DFT (PBEsol) run on low-cristobalite SiO2(101) (single-silanol coverage: 4.9 nm⁻²), band of the bend of OH bonded to Si (mixed with the Si-O stretch of OH bonded to Si; motion of the slab's own bonds; 2 modes per cell) at the reacting site before the step O-H* + HfI4 → O-HfI3* + HI, lateral cell size 1.6 nm² (remark: not checked against measurements; rough, from few k-points) finished: infrared intensity per cell, sum of the two in-plane polarizations = 210 km/mol
r²SCAN+rVV10 run on Si(100)-(2×1) with 0.5 ML OH and 0.5 ML H (one of each on every dimer, OH all on one side of the row), band of the C-C stretch of CH3 bonded to C (mixed with the rock of CH3 bonded to C; the higher in wavenumber of 2 such; 2 modes per cell) at the reacting site after the step O-H* + Hf(NEtMe)4 → O-Hf(NEtMe)3* + HNEtMe, lateral cell size 1.2 nm² (remark: not checked against measurements; the product may have lower forms) finished: infrared intensity per cell for polarization perpendicular to the surface = 1.9 km/mol